| formula | space group | case | functional | remark | energy of substitution [eV] |
|---|---|---|---|---|---|
| Rb3PdF5 | P4/mbm, No. 127 | oxygen at the fluorine position (next to 4 Rb), substitution level 1/20 | DFT-HSE06 | doubtful: it includes the strain energy of another functional's geometry | 4.20 |
| ScFeCo2C | P4/mmm, No. 123 | nickel at the cobalt position, substitution level 1/12 | DFT-r2SCAN | doubtful | -0.21 |
| half-Heusler TiPtGe | F-43m | Ta substituting for Ge, 1 in 8 | PET-OMat-S (machine-learned potential) | - | 2.91 |
| Cu3AsS4 | I-42m | Mn substituting for As, 1 in 5 | DFT-r2SCAN | - | -1.71 |
| Ga8P3As5 | Cm, No. 8 | nitrogen at the phosphorus position (site 3 of 3), substitution level 1/6 | DFT (LDA) | doubtful: it includes the strain energy of another functional's geometry | 0.77 |
| Mg2LaZnP3 | P6_3/mmc, No. 194 | antimony at the phosphorus position (3-fold site), substitution level 1/18 | DFT-PBEsol | - | 0.93 |
| BaInP | Pnma, No. 62 | selenium at the phosphorus position, substitution level 1/8 | DFT-HSE06 | doubtful: it includes the strain energy of another functional's geometry | -0.67 |
| Ti2NbMo3 | C2, No. 5 | chromium at the molybdenum position (next to 6 Mo, 4 Nb and 4 Ti), substitution level 1/12 | DFT (LDA) | doubtful: it includes the strain energy of another functional's geometry | 0.52 |
| HgCr2Se4 | I4_1/amd, No. 141 | gold at the mercury position, substitution level 1/4 | r²SCAN+rVV10 | doubtful: it includes the strain energy of another functional's geometry | 0.78 |
| Mg2SiO4 | Cmc2_1, No. 36 | calcium at the magnesium position (4-fold site), substitution level 1/12 | vdW-DF3-opt1 | doubtful: it includes the strain energy of another functional's geometry | -0.48 |
| HfTa2NbC4 | Pmm2, No. 25 | zirconium at the tantalum position (site 2 of 2), substitution level 1/8 | DFT-r2SCAN | - | -0.75 |
| Sn4GeSi3 | Amm2, No. 38 | lead at the germanium position, substitution level 1/4 | PET-OMAD-S+D3(BJ) (machine-learned potential) | - | 0.78 |
| Ta2VSi2 | P4/mbm, No. 127 | hafnium at the vanadium position, substitution level 1/6 | DFT (LDA) | doubtful: it includes the strain energy of another functional's geometry | -0.20 |
| VPt14Zn | P4/mmm, No. 123 | palladium at the platinum position (site 1 of 5), substitution level 1/28 | DFT-r2SCAN | - | -0.29 |
| Sr2Pd4Zn5 | Fmmm, No. 69 | indium at the zinc position (site 3 of 3), substitution level 1/15 | DFT-r2SCAN | - | 0.09 |
| Hf3ZrC2N2 | P4mm, No. 99 | boron at the carbon position (next to 5 Hf and 1 Zr), substitution level 1/8 | optB88-vdW | doubtful: it includes the strain energy of another functional's geometry | 1.10 |